DFT results

According to r²SCAN+U, SrCa$_3$MnO$_5$ (space group #8) has a theoretical density of 4.10 g/cm³ and an energy above the convex hull of competing phases of 45 meV/atom.
According to r2SCAN, Ti$_3$O (space group #182) has a theoretical density of 4.89 g/cm³, an energy above the convex hull of competing phases of 11 meV/atom, a cohesive energy (E$_{coh}$) of 5.74 eV/atom and a N(E$_F$) of 0.81 per eV per atom.
At the r²SCAN+D4 level, LiRh2Bi6 (space group R-3) shows a theoretical density of 10.51 g/cm³ and a N(E$_F$) of 0.341 per eV per atom.
At the rev-vdW-DF2 level, monoclinic germanium monoarsenide shows a theoretical density of 5.17 g/cm³ and an energy above the convex hull of competing phases of -10 meV/atom. When it is measured, the density is 5.37 g/cm³ (SiAs type, directly measured density).
At the r2SCAN level, YbNiH$_5$ (space group #71) shows a theoretical density of 7.21 g/cm³, a cohesive energy (E$_{coh}$) of 3.01 eV/atom and a N(E$_F$) of 0.464 per eV per atom.
According to r²SCAN+rVV10, Pd$_4$S (tetrapalladium sulfide) (space group #141) has a theoretical density of 9.80 g/cm³, an energy above the convex hull of competing phases of 130 meV/atom, a cohesive energy (E$_{coh}$) of 4.27 eV/atom and a N(E$_F$) of 0.27 per eV per atom. When Pd4S (P-421c) is measured, the density is 10.27 g/cm³ (single crystal, 298 K).
At the r²SCAN+U level, Cd$_2$Mn$_3$O$_8$ (space group #12) shows a theoretical density of 5.86 g/cm³ and an energy above the convex hull of competing phases of -43 meV/atom.
At the optB86b-vdW level, B$_2$F$_4$ (tetrafluorodiborane) (space group #14) shows a theoretical density of 2.02 g/cm³ and an energy above the convex hull of competing phases of 121 meV/atom. Measurements on it find a density of 1.92 g/cm³ (monoclinic, calculated from unit cell).
At the r2SCAN level, Ta4AlB4 (space group Immm) (no spin) shows a theoretical density of 12.61 g/cm³, a cohesive energy (E$_{coh}$) of 7.36 eV/atom and a N(E$_F$) of 0.63 per eV per atom.
According to r2SCAN, SmN (samarium(III) nitride) (space group #225) has a theoretical density of 8.42 g/cm³ and an energy above the convex hull of competing phases of -1724 meV/atom. As measured, it has a density of 8.495 g/cm³ (NaCl type).
At the r²SCAN+rVV10 level, LiMnSb (space group P4/nmm) shows a theoretical density of 5.24 g/cm³, an energy above the convex hull of competing phases of 119 meV/atom, a cohesive energy (E$_{coh}$) of 3.01 eV/atom and a N(E$_F$) of 0.18 per eV per atom.
According to PBE, SrHgGe (space group #186) has a theoretical density of 7.24 g/cm³, an energy above the convex hull of competing phases of -5 meV/atom, a cohesive energy (E$_{coh}$) of 2.34 eV/atom and a N(E$_F$) of 0.08 per eV per atom.